Simulation summary

wurtzite zinc monoxide, pair made of a substitutional magnesium impurity at the zinc site and a substitutional copper impurity at the zinc site, charge 0, spin 1/2, about C1 symmetry, nucleus: Zn with 4 O at 1.96 to 1.99 Å, 3.17 Å from the atom with the most spin | PBEsol on HSE06 geometries | zinc-67 nuclear quadrupole coupling constant (NQCC) 4.88 MHz | Voronoi atomic spin population ρ 0.004 electrons